Simulation summary

When SrRuO3 (Imma) is calculated with PW91, the DOS within ~0.4 eV of E_F is 0.538 states/eV per atom, the degree of spin polarisation around E_F is -26.63 % and the maximum local spin moment is 1.311 Bohr magnetons. As measured, SrRuO3 (perovskite, Pnma) has an ordered moment of 1.4 μB (for Ru, neutron diffraction). We ran PBE on TaWCrC (P3m1) and found that its DOS within ~0.4 eV of E_F is 0.867 states/eV per atom and its configurational energy relative to the ordered P-3m1 structure containing 0% unlike pairs is -7.381 meV per atom.